r²SCAN+rVV10 with HSE06 band edges predicts that R-3m RbHoS2(0001) on P63mc CdS(10-10) (remark: 4f levels left out) has a valence band offset of RbHoS2 with respect to CdS of 2.19 eV and a conduction band offset of RbHoS2 with respect to CdS of 3.16 eV.

HSE06 + spin-orbit coupling gives an In0.6875Al0.3125As0.875Sb0.125/In0.9375Al0.0625As heterostructure, strained to In0.9375Al0.0625As (001) a conduction band offset of In0.9375Al0.0625As with respect to In0.6875Al0.3125As0.875Sb0.125 of -0.293 eV, a valence band offset of In0.6875Al0.3125As0.875Sb0.125 with respect to In0.9375Al0.0625As of 0.0573 eV, a calculated bandgap of In0.6875Al0.3125As0.875Sb0.125 of 0.668 eV and a calculated bandgap of In0.9375Al0.0625As of 0.433 eV.

r²SCAN+rVV10 with HSE06 band edges predicts that GaS monolayer/Al (110) (remark: this method failed a lab check: a barrier's change between two contacts, against spectra) has a Schottky barrier to the conduction band of 0.487 eV and a Schottky barrier to the valence band of 2.79 eV.

r2SCAN meta-GGA predicts that ZrSi on amorphous ZrO2 (remark: a learned potential made the glass; this method failed a lab check: effective work function on HfO₂) has an effective work function of the metal on the dielectric of 3.74 eV.

r²SCAN+rVV10 with HSE06 band edges predicts that P63/mmc K3As(10-11) on Fm-3m CrN(100) has a valence band offset of K3As with respect to CrN of 0.880 eV and a conduction band offset of K3As with respect to CrN of -0.00966 eV.

r²SCAN+rVV10 gives Ge2Sb2Te5 (0001) on top of Cu2ZnSiS4 (010) a work of separation per unit area of 0.293 J/m^2, a shortest nearest-neighbor distance across the interface of 3.50 Å and a dipole-induced potential shift at the interface of -0.0641 eV.

r²SCAN+rVV10 gives Hf (10-10) on top of InBi (001) a work of separation per unit area of 2.00 J/m^2, a shortest nearest-neighbor distance across the interface of 2.89 Å and a ΔΦ (Hf relative to InBi) of -0.504 eV.

r²SCAN+rVV10 with HSE06 band edges gives P4/mmm MnIr(110) on C2/c LuNbO4(010) (remark: this method failed a lab check: a barrier's change between two metals on one substrate) a Schottky barrier to the conduction band of 0.943 eV and a Schottky barrier to the valence band of 4.26 eV.

HSE06 + spin-orbit coupling predicts that a ZnO/Mg0.1875Zn0.8125O heterostructure, strained to ZnO (10−10) (remark: this method failed a lab check: barrier for holes) has a valence band offset of ZnO with respect to Mg0.1875Zn0.8125O of 0.141 eV.

r²SCAN+rVV10 predicts that MoSe2 (0001) on top of KNdS2 (0001) has a work of separation per unit area of 0.238 J/m^2, a shortest nearest-neighbor distance across the interface of 3.27 Å and a dipole-induced potential shift at the interface of 1.85 eV.

r2SCAN meta-GGA gives Ti3Ru on amorphous Al2O3 (remark: a learned potential made the glass) a vacuum WF of the gate electrode with the dielectric removed of 3.55 eV and a work of separation W_sep without relaxation of 3.79 J/m^2.

r2SCAN meta-GGA predicts that amorphous ZrO2 with a Ru overlayer (remark: a learned potential made the glass; this method failed a lab check: effective work function on HfO₂) has an effective work function of the metal on the dielectric of 4.41 eV.

r²SCAN+rVV10 with HSE06 band edges gives I4/mmm TiAl3(112) on P63mc BeO(10-10) (remark: this method failed a lab check: a barrier's change between two metals on one substrate) a Schottky barrier to the conduction band of 4.71 eV and a Schottky barrier to the valence band of 4.88 eV.

r²SCAN+rVV10 with HSE06 band edges predicts that CuPd(110) on SrO-ended SrTiO3(001) (cubic perovskite structure) has a Schottky barrier to the conduction band of 1.47 eV.

r2SCAN meta-GGA predicts that tetragonal Rb2LaNb2O7Cl in #123 has a calculated density of 4.69 g/cm3, a signed distance to the hull of all other phases (positive above) of 19 meV atom⁻¹ and a crystal binding energy relative to isolated atoms of 5.99 eV/atom.

Experiment gives ZnCO3 (R-3c) a bulk modulus of 124 GPa. r²SCAN+rVV10 predicts that calcite-type zinc carbonate has a bulk elastic modulus of 142 GPa.